DFT results

Calculations on tetragonal scandium zirconium oxide Sc$_{4}$ZrO$_{4}$ [I4/m] with SevenNet-0 (machine-learned potential) yield a shear modulus (Hill average) of 55.60 GPa, a Young's modulus (Hill average) of 149.5 GPa, an elastic constant C11 of 215.4 GPa, an elastic constant C12 of 109.1 GPa, an elastic constant C13 of 132.0 GPa and an elastic constant C33 of 292.7 GPa. With PET-MAD-S 1.6 (machine-learned potential), we obtain for tetragonal Mg-Cu-Sn compound Mg$_{2}$CuSn [P4/mmm] a shear modulus (Hill average) of 21.52 GPa, a Young's modulus (Hill average) of 57.30 GPa, an elastic constant C11 of 87.30 GPa, an elastic constant C12 of 43.85 GPa, an elastic constant C13 of 46.39 GPa and an elastic constant C33 of 66.17 GPa. With PET-OMat-S (machine-learned potential), we obtain for tetragonal Li-Mg-Zn-Bi compound Li$_{2}$MgZnBi$_{2}$ [P$\bar{4}$m2] a shear modulus (Hill average) of 20.18 GPa, a Young's modulus (Hill average) of 49.87 GPa, an elastic constant C11 of 59.91 GPa, an elastic constant C12 of 14.03 GPa, an elastic constant C13 of 20.35 GPa and an elastic constant C33 of 53.99 GPa. With PET-OMat-S (machine-learned potential), we obtain for Hf2TaWC4 [I4/mmm] a shear modulus (Hill average) of 196.4 GPa, a Young's modulus (Hill average) of 478.2 GPa, an elastic constant C11 of 591.3 GPa, an elastic constant C12 of 128.2 GPa, an elastic constant C13 of 121.8 GPa and an elastic constant C33 of 613.8 GPa. Calculations on monoclinic Sr$_{2}$Pb$_{2}$Ge$_{2}$Sb$_{3}$As [Cm] with MACE-MPA-0 (machine-learned potential) yield a shear modulus (Hill average) of 13.92 GPa, a Young's modulus (Hill average) of 36.19 GPa, a highest zone-centre vibration of the computed cell of 144.0 cm⁻¹, an energy of mixing from Sr2Ge4Sb3As and Sr2Pb4Sb3As in the Cm structure of 18.69 meV/atom, a Poisson's ratio (Hill average) of 0.300 and a longitudinal speed of sound in a polycrystal of 2.805 km/s. With SevenNet-0 (machine-learned potential), we obtain for hexagonal Ag-Cu-Sn compound AgCuSn [P$\bar{6}$m2] a shear modulus (Hill average) of 4.42 GPa, a Young's modulus (Hill average) of 12.99 GPa, an elastic constant C11 of 105.7 GPa, an elastic constant C12 of 102.7 GPa, an elastic constant C13 of 49.89 GPa and an elastic constant C33 of 72.70 GPa. Calculations on monoclinic rubidium tin mercury telluride Rb$_{2}$SnHg$_{2}$Te$_{4}$ [C2/m] with DFT (PBEsol) yield a shear modulus (Hill average) of 11.14 GPa, a Young's modulus (Hill average) of 28.42 GPa, a Poisson's ratio (Hill average) of 0.275, a longitudinal speed of sound in a polycrystal of 2.383 km/s and a transverse speed of sound in a polycrystal of 1.327 km/s. With MACE-MPA-0 (machine-learned potential), we obtain for tetragonal V-Ru-Zn compound VRu$_{2}$Zn [P4/mmm] a shear modulus (Hill average) of 105.8 GPa, a Young's modulus (Hill average) of 275.0 GPa, an elastic constant C11 of 374.7 GPa, an elastic constant C12 of 206.9 GPa, an elastic constant C13 of 150.4 GPa and an elastic constant C33 of 309.7 GPa. With HSE06 hybrid DFT, we obtain for Ga4SbAsBi2 [I-4] a shear modulus (Hill average) of 32.30 GPa, a Young's modulus (Hill average) of 80.01 GPa, a highest zone-centre vibration of the computed cell of 238.8 cm⁻¹, an energy of mixing from Ga2SbBi and Ga2AsBi in the I-42d structure of 5.226 meV/atom, a Poisson's ratio (Hill average) of 0.238 and a longitudinal speed of sound in a polycrystal of 3.817 km/s. With SevenNet-l3i5 (machine-learned potential), we obtain for tetragonal Ti-Mn compound Ti$_{4}$Mn [I4/m] a shear modulus (Hill average) of 10.03 GPa, a Young's modulus (Hill average) of 29.27 GPa, an elastic constant C11 of 148.3 GPa, an elastic constant C12 of 107.7 GPa, an elastic constant C13 of 96.59 GPa and an elastic constant C33 of 189.6 GPa. With Stillinger-Weber (force field), we obtain for monoclinic Cd$_{4}$Zn$_{2}$Se$_{3}$STe$_{2}$ [C2] a shear modulus (Hill average) of 28.26 GPa, a Young's modulus (Hill average) of 72.69 GPa, a highest zone-centre vibration of the computed cell of 400.0 cm⁻¹, an energy of mixing from Cd2ZnS2Te and Cd2ZnSe2Te in the Imm2 structure of -0.841 meV/atom, a Poisson's ratio (Hill average) of 0.286 and a longitudinal speed of sound in a polycrystal of 4.108 km/s. With DFT (PBEsol), we obtain for monoclinic In$_{2}$AlAs$_{2}$Sb [Cm] a shear modulus (Hill average) of 27.20 GPa, a Young's modulus (Hill average) of 69.98 GPa, a Poisson's ratio (Hill average) of 0.286, a Vickers hardness (empirical estimate) of 4.107 GPa, a longitudinal speed of sound in a polycrystal of 4.186 km/s and a transverse speed of sound in a polycrystal of 2.290 km/s. Calculations on WRhNi4 [F-43m] with SevenNet-0 (machine-learned potential) yield a shear modulus (Hill average) of 84.26 GPa, a Young's modulus (Hill average) of 226.9 GPa, an elastic constant C11 of 328.0 GPa, an elastic constant C12 of 205.8 GPa, an elastic constant C44 of 104.5 GPa and a Poisson's ratio (Hill average) of 0.347. Calculations on rhombohedral K-Mg-Cd-Bi compound KMg$_{2}$Cd$_{2}$Bi$_{3}$ [R$\bar{3}$m] with PET-OMat-S (machine-learned potential) yield a shear modulus (Hill average) of 10.34 GPa, a Young's modulus (Hill average) of 26.97 GPa, an elastic constant C11 of 45.74 GPa, an elastic constant C12 of 22.50 GPa, an elastic constant C13 of 11.81 GPa and an elastic constant C33 of 30.75 GPa. Calculations on rhombohedral In$_{4}$GaAsP$_{4}$ [R3m] with PET-OMat-S (machine-learned potential) yield a shear modulus (Hill average) of 31.36 GPa, a Young's modulus (Hill average) of 79.68 GPa, an elastic constant C11 of 103.8 GPa, an elastic constant C12 of 37.12 GPa, an elastic constant C13 of 30.27 GPa and an elastic constant C33 of 118.2 GPa. Calculations on tetragonal V-Mn-In compound VMnIn [I4mm] with MACE-MPA-0 (machine-learned potential) yield a shear modulus (Hill average) of 52.41 GPa, a Young's modulus (Hill average) of 135.0 GPa, an elastic constant C11 of 173.1 GPa, an elastic constant C12 of 76.75 GPa, an elastic constant C13 of 84.47 GPa and an elastic constant C33 of 127.5 GPa. With MACE-MPA-0 (machine-learned potential), we obtain for monoclinic lutetium indium niobium oxide LuInNb$_{2}$O$_{8}$ [Cm] a shear modulus (Hill average) of 42.52 GPa, a Young's modulus (Hill average) of 115.3 GPa, a Poisson's ratio (Hill average) of 0.356, a longitudinal speed of sound in a polycrystal of 5.849 km/s, a transverse speed of sound in a polycrystal of 2.768 km/s and an elastic Debye temperature of 375.5 K. Calculations on monoclinic In$_{2}$Ga$_{2}$TeSe$_{5}$ [Cm] with PET-OMat-S+D3(BJ) (machine-learned potential) yield a shear modulus (Hill average) of 12.40 GPa, a Young's modulus (Hill average) of 32.77 GPa, a highest zone-centre vibration of the computed cell of 265.1 cm⁻¹, an energy of mixing from InGaSe3 and InGaTe3 in the Cmc21 structure of 1.482 meV/atom and a Poisson's ratio (Hill average) of 0.321. Calculations on tetragonal AgMgAsS$_{4}$ [I$\bar{4}$] with MACE-MPA-0 (machine-learned potential) yield a shear modulus (Hill average) of 12.67 GPa, a Young's modulus (Hill average) of 32.29 GPa, an elastic constant C11 of 45.42 GPa, an elastic constant C12 of 22.08 GPa, an elastic constant C13 of 17.41 GPa and an elastic constant C33 of 24.20 GPa. With r2SCAN meta-GGA, we obtain for CuAlO2 [Pna21] a shear modulus (Hill average) of 44.27 GPa, a Young's modulus (Hill average) of 118.2 GPa, a Poisson's ratio (Hill average) of 0.335, a longitudinal speed of sound in a polycrystal of 6.202 km/s and a transverse speed of sound in a polycrystal of 3.091 km/s. With BEEF-vdW, we obtain for cubic cesium cadmium tin iodide Cs$_{2}$CdSnI$_{6}$ [Fm$\bar{3}$m] a shear modulus (Hill average) of 7.36 GPa, a Young's modulus (Hill average) of 19.18 GPa, an elastic constant C11 of 28.45 GPa, an elastic constant C12 of 10.13 GPa and an elastic constant C44 of 6.35 GPa. With DFT (PBEsol), we obtain for tetragonal BeCu$_{2}$SiTe$_{4}$ [I$\bar{4}$2m] a shear modulus (Hill average) of 29.79 GPa, a Young's modulus (Hill average) of 76.94 GPa, an elastic constant C11 of 86.86 GPa, an elastic constant C12 of 47.94 GPa, an elastic constant C13 of 48.65 GPa and an elastic constant C33 of 89.74 GPa. With PET-OMat-S (machine-learned potential), we obtain for trigonal Co-Ni-Cu compound Co$_{3}$NiCu$_{8}$ [P$\bar{3}$m1] a shear modulus (Hill average) of 63.54 GPa, a Young's modulus (Hill average) of 168.1 GPa, an elastic constant C11 of 274.6 GPa, an elastic constant C12 of 120.4 GPa, an elastic constant C13 of 88.33 GPa and an elastic constant C33 of 278.3 GPa. With PET-MAD-S 1.6 (machine-learned potential), we obtain for tetragonal Li$_{2}$CaSiSe$_{4}$ [I$\bar{4}$] a shear modulus (Hill average) of 9.86 GPa, a Young's modulus (Hill average) of 26.77 GPa, an elastic constant C11 of 41.84 GPa, an elastic constant C12 of 23.26 GPa, an elastic constant C13 of 27.59 GPa and an elastic constant C33 of 42.74 GPa. Calculations on CsKLi2Te2 [P4mm] with MACE-MPA-0 (machine-learned potential) yield a shear modulus (Hill average) of 10.24 GPa, a Young's modulus (Hill average) of 24.99 GPa, an elastic constant C11 of 38.19 GPa, an elastic constant C12 of 8.85 GPa, an elastic constant C13 of 9.58 GPa and an elastic constant C33 of 14.86 GPa. Calculations on monoclinic Y$_{3}$Zr$_{3}$Sb$_{5}$As [Cm] with PET-MAD-S 1.6 (machine-learned potential) yield a shear modulus (Hill average) of 38.42 GPa, a Young's modulus (Hill average) of 98.61 GPa, a highest zone-centre vibration of the computed cell of 218.8 cm⁻¹, an energy of mixing from YZrSb2 and YZrAs2 in the R-3m structure of -1.586 meV/atom, a Poisson's ratio (Hill average) of 0.283 and a longitudinal speed of sound in a polycrystal of 4.435 km/s. With PET-OMat-S (machine-learned potential), we obtain for monoclinic Ga$_{4}$In$_{2}$N$_{4}$SbP [Cm] a shear modulus (Hill average) of 43.07 GPa, a Young's modulus (Hill average) of 111.3 GPa, a highest zone-centre vibration of the computed cell of 630.3 cm⁻¹, a Poisson's ratio (Hill average) of 0.292, a longitudinal speed of sound in a polycrystal of 4.960 km/s and a transverse speed of sound in a polycrystal of 2.688 km/s. Calculations on tetragonal zirconium tantalum silicide Zr$_{2}$TaSi$_{2}$ [P4/mbm] with PET-OMat-S (machine-learned potential) yield a shear modulus (Hill average) of 95.63 GPa, a Young's modulus (Hill average) of 237.4 GPa, an elastic constant C11 of 292.6 GPa, an elastic constant C12 of 93.29 GPa, an elastic constant C13 of 98.10 GPa and an elastic constant C33 of 222.5 GPa. With MACE-MPA-0 (machine-learned potential), we obtain for tetragonal Ca-Zr-Ir compound CaZrIr$_{2}$ [P4/mmm] a shear modulus (Hill average) of 46.48 GPa, a Young's modulus (Hill average) of 123.2 GPa, an elastic constant C11 of 195.2 GPa, an elastic constant C12 of 93.61 GPa, an elastic constant C13 of 90.60 GPa and an elastic constant C33 of 135.8 GPa. Calculations on rhombohedral Ag$_{2}$SnGeBr$_{6}$ [R3] with PET-MAD-S 1.6+D3(BJ) (machine-learned potential) yield a shear modulus (Hill average) of 2.87 GPa, a Young's modulus (Hill average) of 8.09 GPa, an elastic constant C11 of 19.75 GPa, an elastic constant C12 of 15.11 GPa, an elastic constant C13 of 12.06 GPa and an elastic constant C33 of 17.47 GPa. Calculations on triclinic NaAg$_{2}$BiBrCl$_{5}$ [P1] with DFT (PBEsol) yield a shear modulus (Hill average) of 5.87 GPa, a Young's modulus (Hill average) of 16.49 GPa, a highest zone-centre vibration of the computed cell of 240.4 cm⁻¹, an energy of mixing from NaAg2BiBr6 and NaAg2BiCl6 in the R3 structure of 2.040 meV/atom, a Poisson's ratio (Hill average) of 0.405 and a longitudinal speed of sound in a polycrystal of 2.855 km/s. With HSE06 hybrid DFT, we obtain for tetragonal Hf-Ag-Cu compound HfAgCu [I4mm] a shear modulus (Hill average) of 35.35 GPa, a Young's modulus (Hill average) of 97.11 GPa, an elastic constant C11 of 144.1 GPa, an elastic constant C12 of 137.0 GPa, an elastic constant C13 of 98.92 GPa and an elastic constant C33 of 195.7 GPa.